## FeMnF8 [Imm2]
r2SCAN+U results
largest atomic moment: 3.21 μB
magnetisation: 0.00 T
lead of parallel spins over the best other order: -12.4 meV per magnetic atom